According to mBEEF, PtNiSc2Se7 (space group Imma) (remark: doubtful: it includes the strain energy of another functional's geometry) has an E_f of -0.86 eV/atom.

At the GAM level, CoZr3Si2 (space group Pnma) (remark: doubtful: it includes the strain energy of another functional's geometry) shows an E_f of -0.75 eV/atom.

According to r2SCAN+D3(BJ), Hg4S3Te (space group Pmn21) (remark: doubtful: it includes the strain energy of another functional's geometry) has an E_f of -0.20 eV/atom.

According to rev-vdW-DF2, Si2S3Se (space group Cm) (remark: doubtful: it includes the strain energy of another functional's geometry) has an E_f of -0.64 eV/atom.

At the r2SCAN+rVV10 level, NiSbTe (space group P213) shows an E_f of -0.22 eV/atom.

According to DFT-r2SCAN, SnMgPAs (space group Cc) has an E_f of -0.41 eV/atom.

According to DFT-PBEsol, Cd3Mg2SeTe4 (space group R3m) has an E_f of -0.59 eV/atom.

At the optB88-vdW level, Ga2AuMgBa (space group Imm2) (remark: doubtful: it includes the strain energy of another functional's geometry) shows an E_f of -0.56 eV/atom.